First-principles data

HSE06 ΔSCF on r2SCAN+rVV10 geometries run on α-cristobalite SiO2 (101) with silanol number αOH = 4.9 nm⁻² (single silanols), surface O atom (bonded to Si, and to Hf of the adsorbate; 0.3 Å below the adsorbate-free surface's top heavy atom) beside the adsorbed product of the step O-HfCl3* + N2H4 → O-HfCl2(NHNH2)* + HCl (earlier: HfCl4 binds at O-H and loses Cl as HCl), at a coverage of 0.61/nm² (remark: its lab check passed, but had no case like this; the product may have lower forms) finished: oxygen 1s ionisation energy referred to the adsorbate-free surface's vacuum level after calibration against a single measured line = 536.93 eV, XPS chemical shift of O 1s from the substrate component = -1.02 eV